Simulation summary

Calculations on La3NiPd (C2/m, #12) with r²SCAN+rVV10 yield a bulk modulus of 42 GPa.
With r²SCAN, we obtain for Sc3Be2Si4 (C2/m, #12) a bulk modulus of 108 GPa.
Calculations on CuIn2AsS2 (I-4m2, #119) with r²SCAN yield a bulk modulus of 67 GPa.
Calculations on Ca3SnTe4 (R-3m, #166) with r²SCAN+rVV10 yield a bulk modulus of 43 GPa.
With r²SCAN, we obtain for HgGa2Se3 (C2/m) a bulk modulus of 21 GPa.
Calculations on SrNi3Ga2 (Cmmm) with r²SCAN yield a bulk modulus of 108 GPa.
With r²SCAN, we obtain for BaHgS2 (Pmc21) a bulk modulus of 39 GPa.
Calculations on HfB (Cmcm) with r²SCAN yield a bulk modulus of 203 GPa.
With r²SCAN+U, we obtain for Mn3Ga2O8 (C2/m, #12) a bulk modulus of 174 GPa.
Calculations on double perovskite Sr2LuBiO6 with r²SCAN+rVV10 yield a bulk modulus of 139 GPa.
Calculations on Mn5SiB2 (I4/mcm, #140) with r²SCAN yield a bulk modulus of 164 GPa.
Calculations on ZrTi2Bi (Cmcm) with r²SCAN+rVV10 yield a bulk modulus of 110 GPa.
Calculations on Sc2MgGa2 (P4/mbm, #127) with r²SCAN yield a bulk modulus of 76 GPa.
Calculations on SrPtIn2 (Cmcm, #63) with r²SCAN yield a bulk modulus of 60 GPa.
Calculations on Sc10Tl4O3 (I4/mmm, #139) with r²SCAN yield a bulk modulus of 95 GPa.
Calculations on ScIn3S6 (R3, #146) with r²SCAN yield a bulk modulus of 84 GPa.
Calculations on In3CrO6 (R-3, #148) with r²SCAN+U yield a bulk modulus of 179 GPa.
With r²SCAN, we obtain for MgHfN2 (R-3m, #166) a bulk modulus of 197 GPa.
With r²SCAN, we obtain for Y3InS6 (R3, #146) a bulk modulus of 76 GPa.
Calculations on Na7Cd2 (P-3m1) with r²SCAN+rVV10 yield a bulk modulus of 13 GPa.
With r²SCAN, we obtain for Mn4FeGe3 (P-31m) a bulk modulus of 108 GPa.
With r²SCAN, we obtain for LiTi3O6 (Cm) a bulk modulus of 184 GPa.
With r²SCAN+rVV10, we obtain for Sc3Te2Se2 (C2/m, #12) a bulk modulus of 57 GPa.
With r²SCAN, we obtain for CoBe3 (I4/mmm) a bulk modulus of 163 GPa.
Calculations on V3Si2O8 (Cmce, #64) with r²SCAN yield a bulk modulus of 188 GPa.
With r²SCAN, we obtain for YNi3ZnAl (P2/m, #10) a bulk modulus of 134 GPa.
Calculations on Y2Ni5Cu5 (Pmmm, #47) with r²SCAN yield a bulk modulus of 147 GPa.
Calculations on Ru3GaGe2 (P4/mmm, #123) with r²SCAN yield a bulk modulus of 231 GPa.
With r²SCAN+rVV10, we obtain for InAl2As3 (Cc) a bulk modulus of 71 GPa.
Calculations on RbLa2Mn2O7 (I4/mmm, #139) with r²SCAN yield a bulk modulus of 156 GPa.
Calculations on Pd(HF2)F4 (C2/c) with r²SCAN yield a bulk modulus of 15 GPa.
With PBEsol, we obtain for AlZr4N3 (P6_3/mmc, #194) a bulk modulus of 192 GPa.